r²SCAN gives Ca2MnCoSi2 (#129) a largest local moment of 3.70 μ_B, a net magnetization of 0.00 T, an absolute spin polarisation at the Fermi level of 0.0 % and an energy of the lowest non-ferromagnetic order relative to the ferromagnetic state of -147.5 meV per magnetic atom.

r2SCAN+rVV10 gives Cs2PbCrCl6 (I4/m) (remark: the magnetic order is undecided) a largest local moment of 3.41 μ_B, a net magnetization of 0.00 T and an energy of the lowest non-ferromagnetic order relative to the ferromagnetic state of -1 meV per magnetic atom.

r2SCAN+rVV10 predicts that TiSI (Pmmn) (remark: the magnetic order is undecided) has a largest local moment of 0.29 μ_B and an absolute spin polarisation at the Fermi level of 0.0 %.

r2SCAN+U gives Tl3MnCl5 (#193) a largest local moment of 4.53 μ_B, a net magnetization of 0.00 T and an energy of the lowest non-ferromagnetic order relative to the ferromagnetic state of -3 meV per magnetic atom.